HSE06 predicts that Zr2Al (I4/mcm) (+3% uniaxial strain along [100]) has a lowest optical phonon at the zone centre (negative if imaginary) of 92.16 cm⁻¹.

HSE06 gives cubic La3OSc (No. 221) a density of states within about 0.2 eV of the Fermi level of 0.752 states/eV per atom, a shear modulus (Hill average) of 31.41 GPa, a Young's modulus (Hill average) of 79.69 GPa, an elastic constant C11 of 90.56 GPa, an elastic constant C12 of 40.88 GPa and an elastic constant C44 of 36.74 GPa.

HSE06 gives trigonal CaLi2P2Sr (No. 164) a theoretical smallest direct gap of 2.228 eV.

PBEsol gives rhombohedral Cd3Mg2S5 (No. 166) a volume of 18.8 Å³ per atom.

MACE-MPA-0+D3(BJ) (machine-learned potential) gives rhombohedral CdHgO7Zn5 (No. 160) a lowest optical phonon at the zone centre (negative if imaginary) of 10.90 cm⁻¹.

LDA gives cubic ILi6O5Sb (No. 216) (on the lattice of Li6PO5I) a theoretical band gap of 2.61 eV.

GW (G₀W₀@r2SCAN) gives tetragonal AgCl4Cs5 (No. 139) a theoretical band gap of 3.45 eV.

HSE03 gives CaCu4In (F-43m) (+1.5% uniaxial strain along [001]) (remark: without LO-TO splitting) a highest zone-center phonon frequency of 229 cm⁻¹.

SevenNet-l3i5+D3(BJ) (machine-learned potential) gives monoclinic As2BiCd2SbSn2 (No. 5) (+2.4% uniaxial strain along [100], other dimensions held) an energy relative to the unstrained cell of 2.946 meV/atom and a uniaxial stress, positive in tension of 1.226 GPa.

When AgInS2 (I-42d) is measured, the band gap is 1.87 eV (chalcopyrite, 300 K). HSE06 gives chalcopyrite AgInS2 (No. 122) a theoretical band gap of 1.43 eV.

r2SCAN+SOC gives monoclinic CSi6Sn (No. 8) a formation energy of 0.22 eV per atom.

PBEsol predicts that cubic PbS2 (No. 227) (on the lattice of SnS2) (remark: without LO-TO splitting) has a highest zone-center phonon frequency of 267 cm⁻¹.

MACE-MPA-0 (machine-learned potential) predicts that CdZn4S3Te2 (R3m) (at 4 GPa) has a lowest optical phonon at the zone centre (negative if imaginary) of 20.31 cm⁻¹.

r2SCAN predicts that monoclinic BaS2Se4Sr5 (No. 12) has a density of 4.308 g/cm³, a mean distance to the nearest neighbour of 3.094 Å, a lattice constant a of 7.668 Å, a lattice constant b of 13.29 Å, a lattice constant c of 7.665 Å and a β of the conventional cell of 109.4 °.

PBEsol+DMFT gives TiIrPt (P63/mmc) a largest lasting moment of a d shell in the paramagnet of 0.051 μB, a largest instantaneous moment of a d shell of 1.562 μB and a mass enhancement of the quasiparticles of 1.042.

PBEsol predicts that trigonal Mg2S5SeZn4 (No. 156) has an elastic constant C13 of 42.78 GPa, an elastic constant C33 of 122.3 GPa, an elastic constant C44 of 20.79 GPa, a Poisson's ratio (Hill average) of 0.331, a longitudinal speed of sound in a polycrystal of 5.302 km/s and a transverse speed of sound in a polycrystal of 2.667 km/s.

LDA gives tetragonal AlGaIn2Sb4 (No. 82) (remark: doubtful: it includes the strain energy of another functional's geometry) a formation energy of -0.11 eV per atom.

PBEsol predicts that tetragonal CaFH2Rb (No. 123) has a lowest optical phonon at the zone centre (negative if imaginary) of 65.24 cm⁻¹, a mean electronic relative permittivity of 2.894, a long-wavelength refractive index (mean over directions) of 1.701 and a birefringence (extraordinary less ordinary index) of -0.040.

PBEsol gives tetragonal O6SnSr2Ti (No. 87) a volume of 12.5 Å³ per atom.

PBEsol gives orthorhombic B8CaNb2Sr (No. 71) a volume of 10.6 Å³ per atom.

SevenNet-0 (machine-learned potential) predicts that Ga2AlSb2As (Imm2) (remark: without LO-TO splitting) has a highest zone-center phonon frequency of 295 cm⁻¹.

PBEsol+DMFT gives trigonal Ag2F6Pd (No. 162) a largest lasting moment of a d shell in the paramagnet of 0.131 μB and a largest instantaneous moment of a d shell of 1.196 μB.

MACE-MPA-0 (machine-learned potential) predicts that orthorhombic Cd4Mg2S5Se (No. 25) has a lowest optical phonon at the zone centre (negative if imaginary) of 32.93 cm⁻¹.

PBEsol predicts that trigonal AgF6KTi (No. 149) (remark: without LO-TO splitting) has a highest zone-center phonon frequency of 575 cm⁻¹.